C₄Hf₂Ti₃ (101) surface (space group C2/m, #12)
functional: r2SCAN
vacuum work function: 3.58 eV

In₅Pd₇ (110) surface (space group C2/m, #12)
functional: r2SCAN
vacuum work function: 4.44 eV

COZr₂ (0001) surface (space group R3̄m, #166)
functional: r2SCAN
vacuum work function: 4.20 eV

Al₅Mn₂Sc (116) surface (space group I4/mmm, #139)
functional: r2SCAN
vacuum work function: 4.10 eV

Ta₄V₉ (202̄5) surface (space group R3̄m, #166)
functional: r2SCAN
vacuum work function: 4.17 eV

La₂Te (112) surface (space group I4/mmm, #139)
functional: r2SCAN+rVV10
vacuum work function: 2.85 eV

Be₂GaRu₂ (310) surface (space group P4/mbm, #127)
functional: r2SCAN
vacuum work function: 4.44 eV

FeSi-type cobalt monogermanide (210) surface, treated as non-magnetic
functional: r2SCAN
vacuum work function: 4.77 eV

Pt₃Sb (112) surface (space group I4/mmm, #139)
functional: r2SCAN
vacuum work function: 4.91 eV

AgIn₃Sc₄ (103) surface (space group P4/mmm, #123)
functional: r2SCAN
vacuum work function: 3.90 eV

FeCo3Ga2 (space group P4/mmm), (102) surface
functional: r2SCAN
vacuum work function: 4.37 eV

NiAs-type AuSn (101̄0) surface
functional: RPBE
vacuum work function: 4.02 eV

Hf₂N₃Sr (101̄2) surface (space group P3̄m1, #164)
functional: r2SCAN
vacuum work function: 1.84 eV

InMn₃N (111) surface (space group Pm3̄m, #221)
functional: PBEsol
vacuum work function: 4.78 eV

Ir₅Nb (131) surface (space group Cmmm, #65)
functional: r2SCAN
vacuum work function: 5.23 eV

CrTe₄Zr (001) surface (space group P2/m, #10)
functional: r2SCAN+rVV10
vacuum work function: 5.44 eV

Hf₄O (221) surface (space group Cmce, #64)
functional: r2SCAN
vacuum work function: 3.83 eV

CuGaSr (100) surface (space group P2₁3, #198)
functional: r2SCAN+rVV10
vacuum work function: 3.09 eV

GeNi₅Si (112) surface (space group P4/mmm, #123), treated as non-magnetic
functional: r2SCAN
vacuum work function: 4.97 eV

AlCeCo (311̄) surface (space group C2/m, #12), treated as non-magnetic
functional: r2SCAN
vacuum work function: 3.30 eV

IrZr (101) surface (space group Cmcm, #63)
functional: r2SCAN
vacuum work function: 3.89 eV

Sc2Zn2In (space group P4/mbm), (100) surface
functional: r2SCAN
vacuum work function: 3.58 eV

CdLa₂Rh₂ (201) surface (space group P4/mbm, #127)
functional: LDA
vacuum work function: 3.42 eV

NSc₄ (021) surface (space group C2/c, #15)
functional: r2SCAN
vacuum work function: 3.31 eV

PrRhSi₂ (001) surface (space group Cmcm, #63)
functional: r2SCAN
vacuum work function: 3.87 eV

Hf2NbGe2 (space group P4/mbm), (201) surface
functional: r2SCAN+rVV10
vacuum work function: 4.39 eV

Ru₂ScTa (110) surface (space group Fm3̄m, #225)
functional: r2SCAN+rVV10
vacuum work function: 4.37 eV

NiPb₃Tb₅ (101̄0) surface (space group P6₃/mcm, #193), treated as non-magnetic
functional: r2SCAN
vacuum work function: 4.07 eV

Ge₃Sc (131) surface (space group Cmcm, #63)
functional: r2SCAN+rVV10
vacuum work function: 4.25 eV

MnNb (110) surface (space group Pm3̄m, #221), treated as non-magnetic
functional: r2SCAN
vacuum work function: 4.54 eV

Hf₅Si₃ (112̄2) surface (space group P6₃/mcm, #193)
functional: r2SCAN+rVV10
vacuum work function: 3.92 eV

Ga₃Ti₄Zn (110) surface (space group Fmmm, #69)
functional: r2SCAN
vacuum work function: 4.39 eV